We ran DFT-LDA on the (110) surface plane of CoNi₂Si₆ (No. 71) (t_film = 12.3 Å) and found that its work function is 5.01 eV.
When the (11-20) surface of HgCd (R-3m) (14.2 Å film) is calculated with GGA-PBE, the density of states within about 0.2 eV of the Fermi level is 0.379 states/eV per atom.
When a sheet of ZrTi3N4Cl4 (Cmm2) (1 layer) is calculated with PBE+D3(BJ) (remark: doubtful), the ionization energy is 6.60 eV.
When the (010) surface plane of MnSbS₂Br (No. 12) (t_film = 7.6 Å) is calculated with GGA-PBEsol, the surface energy is 0.37 J/m².
When the (112̄0) surface plane of ordered Sc₀.₂₅In₀.₂₅Al₀.₅N (No. 156) (t_film = 8.3 Å) is calculated with DFT-LDA (remark: doubtful: it includes the strain energy of another functional's geometry), the surface energy is 1.69 J/m².
When the (010) surface plane of ordered Hf₀.₅Zr₀.₅O₂ (No. 65) (t_film = 13.8 Å) is calculated with HSE06@PBE, the computed band gap is 5.43 eV.
We ran GGA-PBEsol on the (101̄0) surface plane of ZrVC₂ (No. 166) (t_film = 5.4 Å) and found that its density of states within about 0.2 eV of the Fermi level is 0.530 states/eV per atom.
When the Vac_Mg× defect (site 5 of 7) in Mg₁₄SiBi (No. 38) (32-atom host supercell, chemical potentials taken from the elemental phases) is calculated with MACE-MPA-0 (machine-learned potential), the formation energy is 0.55 eV.
We ran MACE-MPA-0 (machine-learned potential) on ordered Cd₀.₂₅Mg₀.₇₅O (No. 6) and found that its elastic Debye temperature is 424.9 K.
We ran GGA-PBE on the (010) surface plane of Co₉Cu (No. 38) (t_film = 12.5 Å) and found that its surface energy is 2.55 J/m².
When CdHgPCl (No. 160) is calculated with PBE+D3(BJ), the formation energy is -0.25 eV per atom.
We ran PET-MAD-S 1.6 (machine-learned potential) on a neutral C vacancy (next to 6 Zr) in Zr3NbC4 (R-3m) (32-atom cell, from the pure elements) and found that its formation energy is 1.25 eV.